clean Si(100)-p(2×2) surface with asymmetric dimers, C atom (bonded to 3 H and Si; one of 3 alike) of intact adsorbed SiMe3(NMe2), coverage 0.85 × 10¹⁴ cm⁻²
functional: HSE06 ΔSCF on r2SCAN+rVV10 geometries
remark: not checked against measurements
core-level C 1s binding-energy shift (relative to C bonded to 3 H and Si in gaseous SiMe3(NMe2)): -0.02 eV

aqueous conversion of [Fe(C8H4O4)(H2O)4]⁺ (octahedral, sextet, ligand bound by 2 carboxyl O) to [Fe(C8H5O4)(OH)(H2O)4]⁺ (octahedral, sextet, ligand bound by 1 carboxyl O, protonated at carboxyl O), balanced by liquid water; ligand, in any protonation state: phthalate
functional: r2SCAN-D4/SMD//B3LYP-D4 with no outer waters
remark: not checked against measurements
standard Gibbs energy change at 25 °C: 5.5 kJ/mol

Ta₂AlC (space group P6₃/mmc), interstitial nitrogen diffusion
functional: r2SCAN+rVV10 on rescaled r2SCAN geometries
remark: not checked against measurements
migration barrier for diffusion in three dimensions (without zero-point energy): 6.57 eV
migration barrier for diffusion in three dimensions (with zero-point energy from r2SCAN): 6.56 eV

bilayer of a-HfO₂ on top of a-InGa₃Zn₂O₈, In atom (bonded to 4 O at 2.06 to 2.49 Å and 1 N at 2.17 Å; bonded to the added N; 6.0 Å into the amorphous InGa3Zn2O8 from the other interface) at an O vacancy with added N (charge 0; spin moment 1 μB; 6.4 Å into the amorphous InGa3Zn2O8 from the interface) in a stack
functional: HSE06 hybrid DFT
remark: one small model of the interface
intrinsic-atomic-orbital (IAO) charge of In (ground state): 1.19 e

amorphous Ga-Zn oxide (Ga:Zn = 1:5), Zn atom (bonded to 5 O at 1.93 to 2.27 Å), defect-free, quenched sample 6
functional: HSE06 on r2SCAN geometries
remark: such values missed their lab check; a learned potential made the glass
quadrupole coupling C_Q of ⁶⁷Zn: -25.8 MHz

chlorinated monoclinic HfO₂(1̄11) (2.3 terminal Cl nm⁻², 6.9 bridging Cl nm⁻²), recoil ejection of O from the surface, cell 1.31 nm², 0 K, O lying 2.20 Å below the highest atom (3 O-Hf bonds to the surface) recoiling with 11.75 eV at 25° from the outward normal, azimuth random and open, single trajectory
functional: r2SCAN molecular dynamics
rise of the O (at 5.37 fs): 0.57 Å
rise of the O (at 10.55 fs): 1.05 Å
rise of the O (at 17.28 fs): 1.51 Å
rise of the O (at 27.72 fs): 2.03 Å
rise of the O (at 42.41 fs): 2.58 Å
rise of the O (at 54.99 fs): 3.00 Å

4H-SiC, chlorine substitutional on carbon neighboring an arsenic substitutional on silicon, on a hexagonal Si lattice site and a quasi-cubic C lattice site, total spin moment 1 μB in the +3 charge state and 0 μB in the +2 charge state
functional: HSE06 hybrid DFT
remark: the pair isn't bound at some charges; such barriers missed their lab check, and real ones can be far lower
classical capture barrier from the configuration-coordinate curves (hole capture at charge +2): 0.06 eV
Marcus capture barrier (hole capture at charge +2): 0.06 eV

TS for the homogeneous vapor-phase exchange of ligands that converts GeCl₃CH₂CH₃ and Zn(C₂H₅)₂ into GeCl₂(CH₂CH₃)₂ and Zn(C₂H₅)Cl, via the spin-singlet route
functional: ωB97X-D3(BJ)
Zn-Cl distance (forming bond): 2.57 Å
Zn-Cl Mayer bond order (forming bond): 0.32

amorphous Ga-Zn oxide (Ga:Zn = 5:1), O atom (bonded to 3 Ga at 1.83 to 1.93 Å) (the higher in coupling of 2 such), defect-free, quenched sample 8
functional: r2SCAN meta-GGA
remark: such values missed their lab check; a learned potential made the glass
quadrupole coupling C_Q of ¹⁷O: 5.60 MHz
field-gradient asymmetry η: 0.26

amorphous In-Ga-Zn-O (In:Ga:Zn = 2:1:2), In atom (bonded to 5 O and 1 H; to 5 O without the defect; 2.00 Å from the defect) at an O vacancy holding two H (charge 0; as two H on metals; the missing O was bonded to 1 In, 1 Ga and 1 Zn; nearest metals Ga at 1.7 Å, Zn at 2.1 Å, In at 2.2 Å, Zn at 3.4 Å and Ga at 3.5 Å)
functional: LAK on r2SCAN geometries
remark: such values missed their lab check, which had only other elements; a learned potential made the glass
quadrupole coupling C_Q of ¹¹⁵In: 157 MHz

gaseous InMe3(PH3), name: trimethyl(phosphine)indium
functional: binary-encounter-Bethe (BEB) theory on G0W0 levels//ωB97X-D3(BJ)
remark: not checked against measurements
electron energy at the peak of the ionization cross section: 68 eV

rutile SnO₂, platinum substitutional on tin, charge +1, spin 1/2, about D2h symmetry, nucleus: O with 1 Pt at 2.00 Å and 2 Sn at 2.08 to 2.11 Å, 2.0 Å from the atom with the most spin, mean of 4 alike
functional: DD-PBE0 on HSE06 geometries
isotropic ¹⁷O hyperfine coupling a: -2.75 MHz
axial ¹⁷O hyperfine coupling b (A∥ = a + 2b): -5.63 MHz
quadrupole coupling eQVzz/h of ¹⁷O: 8.36 MHz
net spin on the atom (in its Voronoi cell): 0.028 electrons